Calculated properties

When BaCsH6Ir (space group F-43m) is calculated with MACE-MPA-0 (machine-learned potential), the VRH shear modulus G is 9.02 GPa, the Young's modulus (Voigt–Reuss–Hill average) is 25.14 GPa, the stiffness matrix element C11 is 58.43 GPa, the stiffness matrix element C12 is 29.62 GPa, the stiffness matrix element C44 is 6.54 GPa and the Hill-averaged Poisson ratio is 0.393.
We ran MACE-MPA-0 (machine-learned potential) on Ag2Te2Se (space group C2/m) and found that its VRH shear modulus G is 6.62 GPa, its Young's modulus (Voigt–Reuss–Hill average) is 19.00 GPa, its Hill-averaged Poisson ratio is 0.435, its isotropic aggregate VP is 2.924 km s⁻¹, its transverse elastic wave velocity in the polycrystal is 0.993 km s⁻¹ and its Debye temperature from elastic wave velocities is 111.8 K.
We ran PET-MAD-S 1.6 (machine-learned potential) on GeNTi2 (space group P63/mmc) and found that its VRH shear modulus G is 94.43 GPa, its Young's modulus (Voigt–Reuss–Hill average) is 237.6 GPa, its stiffness matrix element C11 is 257.7 GPa, its stiffness matrix element C12 is 100.8 GPa, its stiffness matrix element C13 is 119.2 GPa and its stiffness matrix element C33 is 281.7 GPa.
We ran PET-OMat-S (machine-learned potential) on Fe4Pt4Pd2MnNi5 (space group P2/m) and found that its VRH shear modulus G is 85.19 GPa, its Young's modulus (Voigt–Reuss–Hill average) is 219.0 GPa, its frequency of the highest optical mode at Γ in the computed cell is 253.7 cm-1, its E_mix (ref. Fe2Pt2PdNi3 and Fe2Pt2PdMn3, both C2/m) is -10.29 meV atom⁻¹, its Hill-averaged Poisson ratio is 0.285 and its isotropic aggregate VP is 4.806 km s⁻¹.
When CsRb3F8 (space group Immm) is calculated with DFT (PBEsol), the VRH shear modulus G is 12.31 GPa, the Young's modulus (Voigt–Reuss–Hill average) is 31.02 GPa, the frequency of the highest optical mode at Γ in the computed cell is 393.2 cm-1, the E_mix (ref. CsF2 and RbF2, both I4/mmm) is 3.119 meV atom⁻¹, the Hill-averaged Poisson ratio is 0.260 and the isotropic aggregate VP is 3.100 km s⁻¹.
When Ba2Bi2Mg (space group Ibam) is calculated with PET-OMat-S (machine-learned potential), the VRH shear modulus G is 12.90 GPa, the Young's modulus (Voigt–Reuss–Hill average) is 33.31 GPa, the Hill-averaged Poisson ratio is 0.291, the isotropic aggregate VP is 2.733 km s⁻¹, the transverse elastic wave velocity in the polycrystal is 1.483 km s⁻¹ and the Debye temperature from elastic wave velocities is 143.3 K.
When Ti2InAl (space group P4/mmm) is calculated with PET-OMAD-S (machine-learned potential), the VRH shear modulus G is 55.03 GPa, the Young's modulus (Voigt–Reuss–Hill average) is 141.1 GPa, the stiffness matrix element C11 is 184.8 GPa, the stiffness matrix element C12 is 62.45 GPa, the stiffness matrix element C13 is 83.15 GPa and the stiffness matrix element C33 is 146.8 GPa.
We ran MACE-MPA-0 (machine-learned potential) on BiCu4InSn2 (space group Pmm2) and found that its VRH shear modulus G is 20.47 GPa, its Young's modulus (Voigt–Reuss–Hill average) is 55.54 GPa, its frequency of the highest optical mode at Γ in the computed cell is 197.6 cm-1, its E_mix (ref. Cu4Sn3Bi and Cu4In3Bi, both Pmm2) is -5.868 meV atom⁻¹, its Hill-averaged Poisson ratio is 0.357 and its isotropic aggregate VP is 3.290 km s⁻¹.
When BeGeN2 (space group I-42d) is calculated with PET-OMAD-S (machine-learned potential), the VRH shear modulus G is 140.8 GPa, the Young's modulus (Voigt–Reuss–Hill average) is 340.6 GPa, the stiffness matrix element C11 is 315.1 GPa, the stiffness matrix element C12 is 130.5 GPa, the stiffness matrix element C13 is 135.1 GPa and the stiffness matrix element C33 is 331.8 GPa.
When Mn3TiV6Zr2 (space group Immm) is calculated with MACE-MPA-0 (machine-learned potential), the VRH shear modulus G is 40.37 GPa, the Young's modulus (Voigt–Reuss–Hill average) is 111.6 GPa, the E_mix (ref. TiV2Mn and ZrV2Mn, both Immm) is 0.751 meV atom⁻¹, the Hill-averaged Poisson ratio is 0.382, the isotropic aggregate VP is 5.575 km s⁻¹ and the transverse elastic wave velocity in the polycrystal is 2.437 km s⁻¹.
When CsCdAs (space group P4/nmm) is calculated with DFT (PBEsol), the VRH shear modulus G is 14.05 GPa, the Young's modulus (Voigt–Reuss–Hill average) is 34.39 GPa, the stiffness matrix element C11 is 56.14 GPa, the stiffness matrix element C12 is 9.10 GPa and the stiffness matrix element C13 is 11.42 GPa.
We ran MACE-MPA-0 (machine-learned potential) on Fe4Mn3 (space group R3m) (remark: not the ground state) and found that its VRH shear modulus G is 75.19 GPa, its Young's modulus (Voigt–Reuss–Hill average) is 191.3 GPa, its stiffness matrix element C11 is 284.3 GPa, its stiffness matrix element C12 is 91.95 GPa, its stiffness matrix element C13 is 44.87 GPa and its stiffness matrix element C33 is 325.7 GPa.
When As2BaHfO8 (space group C2/m) is calculated with MACE-MPA-0 (machine-learned potential), the VRH shear modulus G is 32.56 GPa, the Young's modulus (Voigt–Reuss–Hill average) is 80.89 GPa, the frequency of the highest optical mode at Γ in the computed cell is 904.4 cm-1, the Hill-averaged Poisson ratio is 0.242, the isotropic aggregate VP is 4.413 km s⁻¹ and the transverse elastic wave velocity in the polycrystal is 2.574 km s⁻¹.
We ran MACE-MPA-0 (machine-learned potential) on HfTa2Nb2C5 (space group C2/m) and found that its VRH shear modulus G is 209.6 GPa, its Young's modulus (Voigt–Reuss–Hill average) is 521.3 GPa, its Hill-averaged Poisson ratio is 0.244, its isotropic aggregate VP is 7.385 km s⁻¹, its transverse elastic wave velocity in the polycrystal is 4.299 km s⁻¹ and its Debye temperature from elastic wave velocities is 628.8 K.
We ran PET-OMat-S (machine-learned potential) on ZrPtIn (space group F-43m) and found that its VRH shear modulus G is 23.65 GPa, its Young's modulus (Voigt–Reuss–Hill average) is 66.39 GPa, its stiffness matrix element C11 is 171.6 GPa, its stiffness matrix element C12 is 86.07 GPa, its stiffness matrix element C44 is 15.56 GPa and its Hill-averaged Poisson ratio is 0.403.
When Cd2HgSe2Te (space group P3m1) is calculated with Stillinger-Weber (force field), the VRH shear modulus G is 22.74 GPa, the Young's modulus (Voigt–Reuss–Hill average) is 58.92 GPa, the stiffness matrix element C11 is 78.63 GPa, the stiffness matrix element C12 is 31.67 GPa, the stiffness matrix element C13 is 31.31 GPa and the stiffness matrix element C33 is 87.26 GPa.
We ran PET-OMat-S (machine-learned potential) on Ca3CuRh (space group Pmmn) and found that its VRH shear modulus G is 19.75 GPa, its Young's modulus (Voigt–Reuss–Hill average) is 50.23 GPa, its Hill-averaged Poisson ratio is 0.272, its isotropic aggregate VP is 4.108 km s⁻¹, its transverse elastic wave velocity in the polycrystal is 2.299 km s⁻¹ and its Debye temperature from elastic wave velocities is 258.9 K.
We ran PET-OMat-S+D3(BJ) (machine-learned potential) on AlBa2CaGaP4 (space group Cm) and found that its VRH shear modulus G is 29.92 GPa, its Young's modulus (Voigt–Reuss–Hill average) is 74.77 GPa, its frequency of the highest optical mode at Γ in the computed cell is 429.0 cm-1, its E_mix (ref. Ba2CaAl2P4 and Ba2CaGa2P4, both C2/m) is 1.354 meV atom⁻¹, its Hill-averaged Poisson ratio is 0.249 and its isotropic aggregate VP is 4.696 km s⁻¹.
We ran MACE-MPA-0 (machine-learned potential) on Co6Nb5Ta2 (space group R-3m) and found that its VRH shear modulus G is 73.42 GPa, its Young's modulus (Voigt–Reuss–Hill average) is 197.0 GPa, its stiffness matrix element C11 is 313.8 GPa, its stiffness matrix element C12 is 140.6 GPa, its stiffness matrix element C13 is 153.1 GPa and its stiffness matrix element C33 is 348.4 GPa.
We ran SevenNet-l3i5 (machine-learned potential) on IrOY3 (space group Cmcm) and found that its VRH shear modulus G is 25.89 GPa, its Young's modulus (Voigt–Reuss–Hill average) is 71.71 GPa, its Hill-averaged Poisson ratio is 0.385, its isotropic aggregate VP is 4.217 km s⁻¹, its transverse elastic wave velocity in the polycrystal is 1.823 km s⁻¹ and its Debye temperature from elastic wave velocities is 224.9 K.
We ran rVV10 on Br6LaRbTl2 (space group R3) (remark: doubtful: it relaxed to a cell whose proportions differ from the given one's by over 8%) and found that its VRH shear modulus G is 2.36 GPa, its Young's modulus (Voigt–Reuss–Hill average) is 6.64 GPa, its stiffness matrix element C11 is 24.36 GPa and its stiffness matrix element C12 is 19.39 GPa.
When Ba4SSi2Te7 (space group Pm) is calculated with PET-OMat-S (machine-learned potential), the VRH shear modulus G is 9.88 GPa, the Young's modulus (Voigt–Reuss–Hill average) is 25.87 GPa, the frequency of the highest optical mode at Γ in the computed cell is 453.2 cm-1, the E_mix (ref. Ba2SiS4 and Ba2SiTe4, both Ama2) is -14.85 meV atom⁻¹, the Hill-averaged Poisson ratio is 0.309 and the isotropic aggregate VP is 2.761 km s⁻¹.
When RbKCl2F12 (space group R-3) is calculated with PET-MAD-S 1.6 (machine-learned potential), the VRH shear modulus G is 10.48 GPa, the Young's modulus (Voigt–Reuss–Hill average) is 26.76 GPa, the stiffness matrix element C11 is 37.87 GPa, the stiffness matrix element C12 is 12.12 GPa, the stiffness matrix element C13 is 8.28 GPa and the stiffness matrix element C33 is 46.84 GPa.
We ran DFT (PBEsol) on Mg6SSe2Te3 (space group C2/m) and found that its VRH shear modulus G is 37.11 GPa, its Young's modulus (Voigt–Reuss–Hill average) is 91.31 GPa, its frequency of the highest optical mode at Γ in the computed cell is 313.1 cm-1, its E_mix (ref. Mg6SSe5 and Mg6STe5, both C2/m) is 18.46 meV atom⁻¹, its Hill-averaged Poisson ratio is 0.230 and its isotropic aggregate VP is 4.899 km s⁻¹.